At the transition-state theory on CCSD(T)//PBE0-D3(BJ) level, the gas-phase reaction ZnMe(NHMe) → ZnHMe + HN=CH2 (remark: not checked against measurements) shows a log10 of the high-pressure rate constant in s⁻¹ (200 °C) of -7.2, a log10 of the high-pressure rate constant in s⁻¹ (300 °C) of -3.7 and a log10 of the high-pressure rate constant in s⁻¹ (400 °C) of -1.2. According to transition-state theory on CCSD(T)//PBE0-D3(BJ), the gas-phase reaction Zn(NEtMe)2 → Zn(NHMe)(NEtMe) + C2H4 (remark: not checked against measurements) has a log10 of the high-pressure rate constant in s⁻¹ (200 °C) of -16.0, a log10 of the high-pressure rate constant in s⁻¹ (300 °C) of -10.8 and a log10 of the high-pressure rate constant in s⁻¹ (400 °C) of -7.2.